crystal & symmetry & system & method & lowest Γ-point phonon frequency excluding acoustic modes (imaginary reported as negative) [cm⁻¹] \\
\hline
ordered Ga0.25Al0.75P0.5Sb0.5 & P-4m2, #115 & -1% uniaxial strain parallel to [001] & PBEsol & 49.43 \\